DFT results

formula, system, functional, remark, activation barrier from the separately adsorbed reactants [eV]
Ir(cod)* + O* ⟶ Ir(cyclo[CH2CH2CHCHCH2CHCHCH])* + OH* over iridium(100), "cod: 1,5-cyclooctadiene", optB88-vdW//rev-vdW-DF2, the same calculation in rev-vdW-DF2 missed its lab check, 1.12
reaction Rh(MeCp)(chd)* + H* → Rh(chd)* + MeCpH* on Rh(211) precovered with 11.2 H per nm², "1.78 nm² cell, MeCpH: 1-methylcyclopentadiene, chd: 1,3-cyclohexadiene", optB88-vdW//rev-vdW-DF2, "the same calculation in rev-vdW-DF2 missed its lab check on clean surfaces' barriers; an adsorbate's ring lies on the surface, and has nearly left its metal; the barrier may be too low, as DFT didn't follow the whole path; only an estimate, as no saddle converged", 1.15